1. single Ir adatom at an Al-substituted B-type step of Ir(111), with every second edge atom replaced by Al: transition-state theory on r2SCAN+rVV10 (remark: this method missed its lab check on barriers; the adatom is metastable, as it's lower once it enters or rearranges the surface; the added element's arrangement is assumed) per-path rate constant for hopping along the foot of the step at 25 °C 0.0031 s⁻¹, per-path rate constant for hopping along the foot of the step at 100 °C 2.8 s⁻¹, per-path rate constant for hopping along the foot of the step at 250 °C 6400 s⁻¹, per-path rate constant for hopping along the foot of the step at 400 °C 470000 s⁻¹